Computed values

[LAK on r2SCAN geometries] a-InGaZnO4 (cooling rate 270 K/ps), Ga atom (bonded to 4 O at 1.82 to 1.90 Å), undefected host, quenched structure no. 8 (remark: such values missed their lab check; a learned potential made the glass): ⁷¹Ga quadrupole coupling constant (C_Q) = -17.6 MHz